First-principles data

Task: estimate the PBEsol on rescaled r²SCAN geometries result for the C_i–S_Cu defect pair in Cu [Fm-3m] (108-site cell, d_pair = 4.03 Å, 1 host neighbor in common, CN(C–Cu) = 6) (remark: not checked against measurements; may not be converged with the k-mesh).
Answer: Eb (positive if bound) -0.017 eV